MnFe6Ni intermetallic (space group Pmm2) | MEAM (force field) (remark: without LO-TO splitting) | highest phonon wavenumber at q = 0 (without LO–TO splitting) 288 cm-1
HfAuZn4 intermetallic (space group F-43m) | DFT (PBEsol) | volume 15 Å³ per atom
C4H3OsO4P (space group Cc), lattice parameters set to C4H3FeO4P values | AK13 | conduction-band effective mass 4.53 m₀
C3H5NTe2 (space group P-1), at 1 GPa | GW (G₀W₀@HSE06) | calculated minimum direct band gap 3.828 eV
Ba2PdAu3Ga4 intermetallic (space group P-4m2) | hybrid DFT (HSE06) | calculated VBM–CBM gap 0.0 eV
RbAg3Cl6 (space group Cmmm) | PET-MAD-S 1.6 (machine-learned potential) (remark: without LO-TO splitting) | highest phonon wavenumber at q = 0 (without LO–TO splitting) 279 cm-1
CdS (space group P63mc) | DFT (PBEsol) | conduction-band effective mass 0.11 m₀; vs measured: CdS (phase not stated): electron mass 0.21 m_e (averaged effective mass)
Pt2ZrSSe5 (space group Cm) | PET-OMAD-S+D3(BJ) (machine-learned potential) (remark: doubtful: it relaxed to a cell whose proportions differ from the given one's by over 8%) | Voigt–Reuss–Hill shear modulus 26.83 GPa | VRH-averaged elastic modulus E 69.08 GPa | Poisson's ratio from the Hill-averaged bulk and shear moduli 0.288
Ru3Ag2Co2 intermetallic (space group C2/m) | DFT (PBEsol) | Ag-site bond length averaged over the 12 nearest neighbours 2.736 Å
Cu2MgCl4 (copper magnesium chloride) (space group Aem2), 0.5 GPa | DFT (PBEsol) | maximum first-shell Mg–neighbour separation r_max 2.367 Å | relative volume variation -2.184 %
Ti4FeZn intermetallic (space group P4/mmm) | MACE-MPA-0 (machine-learned potential) | stiffness matrix element C44 92.66 GPa | Poisson's ratio from the Hill-averaged bulk and shear moduli 0.303 | vL (polycrystal) 6.231 km s⁻¹ | polycrystalline shear wave velocity 3.312 km s⁻¹ | elastic Debye temperature θD 442.4 K
CuAgCa2S2F2 (space group P-4m2) | AM05 | volume 16 Å³ per atom
InSbTe2 (space group C2/m) | MS-PBEl | formation enthalpy -0.1 eV/atom
VGaS2 (vanadium gallium sulfide) (space group R-3m) | PBEsol+DMFT | largest lasting magnetic moment of any d shell in the paramagnetic regime 0.387 Bohr magnetons | maximum equal-time d-shell moment 1.885 Bohr magnetons | quasiparticle mass enhancement 1.343
Zn2Gd intermetallic (space group Fd-3m) | DFT (PBEsol) | volume 18 Å³ per atom
TiPbAs2O8 (space group C2/m), +4.5% equibiaxial strain in (010), other strain components zero | LC-ωPBE | calculated minimum direct band gap 9.824 eV
Rh4Ni3 intermetallic (space group Cm) | DFT (r2SCAN) | volume 13 Å³ per atom
W3S2Se2Te2 (space group P3m1), -1% isotropic strain within the (0001) plane | HSE06+D3(BJ) | calculated VBM–CBM gap 0.3 eV
B1 cadmium selenide, shear strain of +5.4% between the [110] and [001] directions | DFT (r2SCAN) | elastic strain energy 6.477 meV per atom | shear stress 1.659 GPa | average Fermi velocity 3.070 10⁵ m/s
Cs2IrCl2Br4 (space group I4/mmm) | DFT (r2SCAN) | mass density 4.742 g/cm³ | average nearest-neighbour interatomic distance 2.712 Å | a-axis lattice constant 7.356 Å | c 10.98 Å | Ir-site bond length averaged over the 6 nearest neighbours 2.442 Å
Zn6STe5 (space group P3m1), +1.5% biaxial strain in the (10-10) plane | hybrid DFT (HSE06) | c 21.27 Å | mass density 5.260 g/cm³ | average nearest-neighbour interatomic distance 2.583 Å | shortest bond length from Zn to its first coordination sphere 2.369 Å | maximum first-shell Zn–neighbour separation r_max 2.689 Å | strain along the (10-10) plane normal -1.114 %
MnAg2GeSe4 (space group I-42m) | hybrid DFT (HSE06) | largest atomic spin magnetic moment 4.574 Bohr magnetons
Fe6Ga2Al intermetallic (space group C2/m) | DFT (PBEsol) | net magnetic moment μ 1.5 Bohr magnetons per atom
GeBi2Sb2Te7 (space group P-3m1) | r2SCAN+rVV10 | calculated minimum direct band gap 0.550 eV
ScAuPd intermetallic (space group P4/mmm) | PET-OMAD-S (machine-learned potential) | stiffness matrix element C44 54.65 GPa | Poisson's ratio from the Hill-averaged bulk and shear moduli 0.373
TiNbPt14 intermetallic (space group P-1) | DFT (r2SCAN) | volume 15 Å³ per atom
ordered GaAs0.75Sb0.25 (space group P-4m2), lattice parameters set to In4As3Sb values | PET-OMAD-S (machine-learned potential) | incompressibility 18 GPa
PdInSn4 intermetallic (space group P4/mmm) | DFT (r2SCAN) | volume 26 Å³ per atom
C6H6IP (space group P21/m), uniaxial [010] strain of -1.6% | optB88-vdW | hole conductivity effective mass (directional harmonic mean) 2.848 m₀
Ti4B2SnPb (space group P2/m) | MACE-MPA-0 (machine-learned potential) | softest optical mode frequency at q = 0 (negative if unstable) 52.31 cm-1
Mn6Co7 intermetallic (space group R-3m), 4 GPa | v2-sregTM (remark: doubtful) | density of states N(E) averaged over approximately EF ± 0.4 eV 1.281 states/eV per atom | spin polarisation near the Fermi level -7.41 % | largest atomic spin magnetic moment 3.256 Bohr magnetons
KTlCl4 (potassium thallium chloride) (space group I41/a), +4.5% isotropic strain within the (100) plane | hybrid DFT (HSE06) | calculated VBM–CBM gap 3.8 eV